According to r2SCAN, monoclinic Al4Mo3B2 (space group P2_1/m, monoclinic) has a magnetization M of 0.0 μB/atom.

At the r2SCAN level, Y2CuO4 (space group I4/mmm) shows a site magnetic moment (max.) of 0.48 μB, a J_s of 0.00 T and a ferromagnetic stabilization energy relative to the lowest competing magnetic order of -48.5 meV per magnetic atom.